Simulation summary

* rock-salt RbF in Fm-3m: DFT-r2SCAN lattice vibrational free energy at 50 K 23 meV atom⁻¹, lattice vibrational free energy at 100 K 18 meV atom⁻¹, lattice vibrational free energy at 200 K -7 meV atom⁻¹, lattice vibrational free energy at 298 K -43 meV atom⁻¹, lattice vibrational free energy at 600 K -198 meV atom⁻¹, lattice vibrational free energy at 1000 K -463 meV atom⁻¹
* BaIn₂Si₃O₁₀ in P2₁/m: DFT-r2SCAN lattice vibrational free energy at 50 K 83 meV atom⁻¹, lattice vibrational free energy at 100 K 81 meV atom⁻¹, lattice vibrational free energy at 200 K 73 meV atom⁻¹, lattice vibrational free energy at 298 K 58 meV atom⁻¹, lattice vibrational free energy at 600 K -22 meV atom⁻¹, lattice vibrational free energy at 1000 K -179 meV atom⁻¹